According to PBEsol+D3(BJ), SrAs2Se3S (P1) (P1 order with 41% unlike pairs) (remark: doubtful: it includes the strain energy of another functional's geometry) has a total energy minus that of the P1 configuration in which 54% of pairs are unlike of 8.081 meV/atom.